Computed values

PET-OMat-S (machine-learned potential) predicts that Fe2NiAs (#139) has an elastic stiffness coefficient c11 of 165.9 GPa, an elastic stiffness coefficient c12 of 175.9 GPa, an elastic stiffness coefficient c13 of 93.88 GPa, an elastic stiffness coefficient c33 of 183.4 GPa and an elastic stiffness coefficient c44 of 55.75 GPa.

r²SCAN+rVV10 predicts that Rb2NiCl5 (100) (#107) (film thickness 17.6 Å) has a theoretical band gap of 0.7 eV.

MACE-MPA-0 (machine-learned potential) predicts that La2Cu4GeSb3 (#115) has an atomic volume of 21 Å³/atom.

DFT (LDA) predicts that Si2CGe (110) (#42) (film thickness 9.7 Å) has an ionization potential (IP) of 5.0 eV.

hybrid DFT (HSE06) gives the (11-20) surface of Cd2HgSSe2 (P3m1) (10.6 Å film) an ionization potential (IP) of 6.1 eV.

DFT (PBEsol) predicts that the neutral Cu vacancy (VCu) (site 3 of 7) in Cu14ZnGe (#38) (48 atoms per supercell) has a density of states within about 0.4 eV of the Fermi energy of 0.308 states/eV per atom.

TM gives the neutral Nb vacancy (VNb) in Nb2Cr3Co (#166) (24-atom cell, μ_i = μ_i(pure element)) (remark: doubtful: it includes the strain energy of another functional's geometry) an E_form of 4.0 eV.

r²SCAN+D3(BJ) predicts that ordered TaSe1.5S1.5 (#6) has a density ρ of 7.134 g/cm3, a mean nearest-neighbor separation of 2.524 Å, a lattice constant a of 9.679 Å, a b of 3.443 Å, a c of 10.14 Å and a lattice parameter β (conventional cell) of 106.8 degrees.

rev-vdW-DF2 gives TiMoS4 (#187) a formation energy of -1.2 eV/atom.

TM predicts that a W-for-Ti substitution (WTi) in Ti6N (#12) (sublattice concentration 1/24) (remark: doubtful: it includes the strain energy of another functional's geometry) has a substitutional energy of 0.7 eV.

DFT (LDA) predicts that As substituting for Se in HgGa2S2Se2 (C2) (10% As) has a M_tot per cell of 1 μB and a largest single-site spin moment (m_max) of 0.581 μB.

HISS predicts that a Ni-for-Au substitution (NiAu) (next to 7 In and 1 Sb) in Au3In4Sb2 (#156) (sublattice concentration 1/12) has a density of states within about 0.4 eV of the Fermi energy of 0.282 states/eV per atom.